Computed values

IrTi2WO8 [#35]
functional: PBEsol+DMFT
largest lasting magnetic moment of any d shell in the paramagnetic regime: 0.083 μB
largest instantaneous d-electron local moment: 1.188 μB

(100)-oriented Al2Ni surface [#71], film 4.7 angstroms in thickness
functional: PBEsol+DMFT
largest lasting magnetic moment of any d shell in the paramagnetic regime: 0.038 μB
largest instantaneous d-electron local moment: 0.950 μB
quasiparticle mass enhancement factor m*/m_b: 1.113

Ni3Mn2Ge [#166], point defect Al_Ge, 1-in-4 replacement
functional: PBEsol+DMFT
largest lasting magnetic moment of any d shell in the paramagnetic regime: 3.724 μB
largest instantaneous d-electron local moment: 3.845 μB

(100)-oriented AlCuCo surface [#11], film 7.7 angstroms in thickness
functional: PBEsol+DMFT
largest lasting magnetic moment of any d shell in the paramagnetic regime: 1.065 μB
largest instantaneous d-electron local moment: 1.609 μB
quasiparticle mass enhancement factor m*/m_b: 3.168